DFT results

Hf3Al2Sr3O12 (R3, No. 146), neutral O monovacancy (VO) (site 1 of 4), 40-atom supercell, elemental reference states | DFT (PBEsol) | defect formation energy 6.47 eV